- Ba5Ta4O15 (P-3m1): HSE06 energy of formation -3.12 eV/atom
- In6PAs2Sb3 (Cm), neutral In vacancy (site 4 of 6), 24-atom cell, from the pure elements: MACE-MPA-0 (machine-learned potential) defect formation energy 1.88 eV
- NbW3S6Se2 (P-6m2, hexagonal), neutral selenium-on-tungsten antisite (SeW) (site 2 of 2), relative to the pure elements, supercell of 36 atoms: OFR2 (remark: doubtful: it includes the strain energy of another functional's geometry) defect formation energy 5.52 eV
- Ba2Zn4Ga3Si (P-4m2, tetragonal), neutral zinc-site vacancy (VZn) (site 3 of 3), simulation box of 30 atoms: r²SCAN mean outward shift of the defect site's first shell of neighbours -0.183 Å, largest shift of a host atom 0.625 Å
- Ru5Ir4 (I4/mmm, tetragonal): PET-MAD-S 1.6 (machine-learned potential) energy of formation 0.00 eV/atom
- BaCu (R-3m, rhombohedral), neutral copper-site vacancy (VCu), simulation box of 28 atoms: optPBE-vdW (remark: doubtful: the average over energy may be far from the value at the Fermi level itself, and can even change the other way) density of states within about 0.4 eV of the Fermi level 0.809 states/eV per atom
- Ta4W2Mo3 (P-3m1, trigonal): optB88-vdW density of states within about 0.4 eV of the Fermi level 0.595 states/eV per atom
- Sr2Pt4Zn3In (P-4m2, tetragonal), substitutional gallium on the indium site (GaIn), substituted fraction x = 1/4: rMS-RPBEl density of states within about 0.4 eV of the Fermi level 0.349 states/eV per atom
- HfTiNi2 (P2_1/m, monoclinic), (010) surface plane, 9.9 Å thick film: LDA (remark: doubtful: it includes the strain energy of another functional's geometry) surface energy 2.40 J/m2
- FePt2 (I4/mmm, tetragonal): MEAM (force field) volume 14.0 Å³/atom
- ScCo4Sn2Ge4 (I-42m, tetragonal): PET-OMat-S (machine-learned potential) energy of formation -0.28 eV/atom
- NiFe (P4/nmm, tetragonal), (100) surface plane, 3.7 Å thick film: r²SCAN (remark: doubtful: it includes the strain energy of another functional's geometry) surface energy 2.46 J/m2
- Ag2MnGeS4 (I-4, tetragonal), substitutional phosphorus on the sulfur site (PS), substituted fraction x = 1/16: r²SCAN lattice constant a 5.722 Å, lattice constant c 10.74 Å, mean distance from the doped site to its 4 nearest neighbours 2.369 Å, change in volume per atom -0.353 %
- Ag2In2SiS6 (Cc, monoclinic), substitutional antimony on the silicon site (SbSi), substituted fraction x = 1/4: GGA-PBEsol (remark: doubtful) substitution energy 2.88 eV
- Pt5NiGe3 (Amm2, orthorhombic), (010) surface plane, 17.3 Å thick film: TASK density of states within about 0.2 eV of the Fermi level 0.255 states/eV per atom
- Ge3Si (Pmc2_1, orthorhombic), (010) surface plane, H-terminated 6.9 Å slab: HSE12 computed smallest direct gap 1.976 eV